Simulation summary

Calculations on CaAg2Ga2 (P4/nmm) with DFT-r2SCAN yield a width of hyperbolic range of 0.00 eV and a mean interband ε2 from 800 to 2500 nm of 32.
Calculations on orthorhombic YMg5Pt (Cmcm) with DFT-r2SCAN yield a colour CIELAB (L*) of 88, a colour CIELAB (a*) of 0.00, a colour CIELAB (b*) of 2 and a colour CIELAB (C*) of 2.